At the r2SCAN level, Zn$_{3}$PdRh$_{2}$ [P4/mmm] (+0.5% (100) biaxial strain) shows a DOS within ~0.2 eV of E$_{F}$ of 0.368 states/eV per atom, an energy relative to the unstrained structure of 0.434 meV atom⁻¹ and an average in-plane stress (σ$_{xx}$ + σ$_{yy}$)/2 (tensile > 0) of 1.043 GPa.
At the LDA level, YRhPtPd [Pmmm] (on the lattice of ScRhPtPd) shows a DOS within ~0.2 eV of E$_{F}$ of 0.906 states/eV per atom and a mean carrier speed at the Fermi energy of 3.930 10⁵ m/s.
At the r2SCAN+SOC level, GaInNAs [Pmn21] (-3% biaxial strain in the (001) plane, other dimensions held) shows a DOS within ~0.2 eV of E$_{F}$ of 0.014 states/eV per atom, an energy relative to the unstrained structure of 24.66 meV atom⁻¹ and an average in-plane stress (σ$_{xx}$ + σ$_{yy}$)/2 (tensile > 0) of -7.517 GPa.
At the vdW-DF-C09 level, Y4AuZn2Al [R-3m] shows a DOS within ~0.2 eV of E$_{F}$ of 0.750 states/eV per atom.
At the BLYP level, PdGe [P4/nmm] shows a DOS within ~0.2 eV of E$_{F}$ of 0.255 states/eV per atom and a mean carrier speed at the Fermi energy of 7.590 10⁵ m/s.
At the r2SCAN level, dicopper tin trisulfide [Imm2] shows a DOS within ~0.2 eV of E$_{F}$ of 0.043 states/eV per atom.
According to r2SCAN+rVV10, PtCoGe$_{2}$Si$_{2}$ [R-3m] has a DOS within ~0.2 eV of E$_{F}$ of 0.211 states/eV per atom.
At the HSEsol level, Au5In [P-62m] shows a DOS within ~0.2 eV of E$_{F}$ of 0.257 states/eV per atom.
At the PBEsol level, CuTiGe [I4/mmm] shows a DOS within ~0.2 eV of E$_{F}$ of 0.367 states/eV per atom, a Hill shear modulus of 82.20 GPa, a Hill-averaged Young's modulus of 208.4 GPa, an elastic constant C$_{11}$ of 235.3 GPa, an elastic constant C$_{12}$ of 120.9 GPa and an elastic constant C$_{13}$ of 86.54 GPa.
At the r2SCAN level, BaMgPt2Zn [I-4m2] shows a DOS within ~0.2 eV of E$_{F}$ of 0.332 states/eV per atom, a free-carrier plasma energy averaged over all directions of 3.927 eV, an in-plane Drude plasma frequency of 3.912 eV, a Drude plasma energy ħω_p along the c axis of 3.956 eV, a (ρλ)_avg over directions of 21.28 10⁻¹⁶ Ω m² and a resistivity–mean free path product in the basal plane of 21.62 10⁻¹⁶ Ω m².
According to LDA+SOC, PdVSi [P6$_{3}$/mmc] has a DOS within ~0.2 eV of E$_{F}$ of 1.074 states/eV per atom, a highest spin magnetic moment among all atomic sites of 0.128 μ_B and a largest single-atom μ$_{orb}$ (magnitude) of 0.004 μ_B.
According to BEEF-vdW, TiReSSe3 [P3m1] has a DOS within ~0.2 eV of E$_{F}$ of 0.647 states/eV per atom, an electron spin polarization in an energy window around E$_{F}$ of 41.73 % and a highest spin magnetic moment among all atomic sites of 0.332 μ_B.